crystal	symmetry	theory	result
CaPTe3	P21/c, #14	r²SCAN+rVV10	me* (DOS) 2.7 m_e; effective density of states for electrons at T = 300 K 1.1e+20 cm⁻³; gap to the next-higher conduction band 0.00 eV; effective hole mass 1.1 m_e; mh* (DOS) 2.9 m_e; effective valence band density of states (300 K) 1.3e+20 cm⁻³
C3H5Cl3MnN2	C2/c, #15	r²SCAN+rVV10	me* (DOS) 6.7 m_e; effective density of states for electrons at T = 300 K 4.4e+20 cm⁻³; energy offset of the next same-spin conduction band 0.00 eV; effective hole mass 9.5 m_e; mh* (DOS) 7.3 m_e; effective valence band density of states (300 K) 5e+20 cm⁻³